DFT results

## underdense amorphous InGaZnO₄ of density 5.24 g/cm³, O atom (bonded to 4 In at 2.11 to 2.37 Å), defect-free, quenched sample 8
LAK on r2SCAN geometries results
remark: such values missed their lab check; a learned potential made the glass
electric quadrupole coupling constant C_Q of the O-17 nucleus: -1.11 MHz

## low-cristobalite SiO₂(101) (single-silanol coverage: 4.9 nm⁻²), band of the twist of CH2 bonded to C and Si (mixed with the rock of CH3 bonded to C; the higher in wavenumber of 2 such; one mode per cell) at the reacting site after the step O-H* + Si(nPr)(OMe)3 → O-Si(nPr)(OMe)2* + MeOH, 1.6 nm² cell
r2SCAN+rVV10 results
remark: not checked against measurements; the product may have lower forms
absolute IR intensity A per cell (E-field perpendicular to the surface): 0.0 km/mol

## vacuum-separated HfO₂ (011) slab containing 8 cation planes and constructed from the non-centrosymmetric orthorhombic structure (space group Pca2_1), polar axis c, with 2 H2O taken up on each face and 1 × (H⁺ taken off on the positive face and H⁺ added on the negative face) per 37 Å² cell
r2SCAN+rVV10 results
remark: not checked against measurements
deviation of the cation interplanar spacing d_7,8 from its bulk value (planes indexed from the surface with positive polarization charge): -4.5 %